DFT results

AlRhO3 (C2/m) by DD-RSH-CAM with spin-orbit coupling -> calculated E_g 4.78 eV
PrNdW2N6 (Pc), (010) surface by r²SCAN (remark: 4f levels left out) -> ionization energy 5.37 eV
Sr4Sb2Se (I-42d) by HSE -> calculated E_g (direct) 1.75 eV
(131) Ti3CN surface (C2/m) by r²SCAN -> vacuum work function 3.63 eV
Sr2CuSi (R3m) by r2SCAN+rVV10 -> bulk modulus 26 GPa
CaZr2O5 (P2_1/c) by HSE -> calculated E_g 4.96 eV
AgAlGeO4 (I-4) by r2SCAN+rVV10 -> electron density-of-states effective mass 0.38 mₑ, m*_DOS,h 12.26 mₑ, minimum energy separation to the next conduction band for states near the CBM 4.63 eV, m*_e along the lightest axis 0.38 mₑ, m*_e along the heaviest axis 0.40 mₑ, splitting between the spin-up and spin-down conduction band minima 0.00 eV
Y3NS (C2/m), spin-orbit: if heavy by r2SCAN with the coupling to phonons -> Sommerfeld constant from r2SCAN with any spin-orbit coupling correction included 6.02 mJ/(mol K²)
ZnAlSbTe (Pca21) by r²SCAN -> G 28 GPa, elastic modulus (E) 71 GPa
Nd2O2(SO4) (C2/c) by r2SCAN+rVV10 -> D_calc 5.97 g cm⁻³, energy above the convex hull of competing phases -128 meV per atom; vs measured: density = 6.11 g/cm³ (X-ray density)
KNa2AlF6 (R3) by r²SCAN -> E_form -3.41 eV atom⁻¹
(110) Ca3InO surface (Pm-3m) by r²SCAN -> surface energy 0.89 J m⁻²